formula & case & theory & remark & migration barrier over 10 Å from the lowest-energy site [eV] \\
\hline
Ru interstitial in a-Al2SiO5 & charge 0, mean over cells & HSE06 on r2SCAN geometries & not checked against measurements; a learned potential made the glass; an electronic state is unsure & 2.91 \\
one extra Na atom in organosilicate glass (SiCOH) with a 1:1 methyl:Si ratio & charge +1, mean over cells & r2SCAN+rVV10 on r2SCAN geometries & not checked against measurements; the glass is a bond-switching model & 0.77 \\
Mo interstitial in a-TiO2 & charge +3, mean over cells & DD-PBE0 on r2SCAN geometries & not checked against measurements; a learned potential made the glass; a lower path may be missing; charge or spin leaves the guest in some cells; an electronic state is unsure & 3.26 \\
In interstitial in a-Si4O5N2 & charge +1, mean over cells & r²SCAN & not checked against measurements; a learned potential made the glass & 2.16 \\
an extra Cu atom in amorphous HfO2 & charge +1, mean over cells & r²SCAN & not checked against measurements; a learned potential made the glass; a lower path may be missing & 2.33 \\
Mg_i in Si-rich a-SiN:H with 13 at.% H & charge 0, mean over cells & r²SCAN & not checked against measurements; the glass is a bond-switching model; a lower path may be missing & 2.93 \\
Cu interstitial in a-ZrO2 & charge +1, mean over cells & DD-PBE0 on r2SCAN geometries & not checked against measurements; a learned potential made the glass & 2.19 \\
Ru interstitial in a-LaAlO3 & charge +2, mean over cells & PBEsol on r2SCAN geometries & not checked against measurements; a learned potential made the glass; a lower path may be missing & 3.00 \\